Calculations on the reaction Hf(NMe2)4 → C8H23HfN4* + H* (by C-H scission; Hf(NMe2)4 = tetrakis(dimethylamido)hafnium) at a full inhibitor layer of methanesulfonic acid (bound by MeSO3H → CH3SO3* + ½ H2; 6.1 per nm²), less one molecule per cell, on clean (110) facet of W (1.48 nm² periodic slab model) with r²SCAN+rVV10 (remark: an unconfirmed saddle; the inhibitors move aside, over an unknown barrier) yield a Bader charge of the reacting W atom at the transition state of 0.16 e, a Bader charge of the reacting C atom at the transition state of 0.58 e and a Bader charge of the reacting H atom at the transition state of -0.23 e.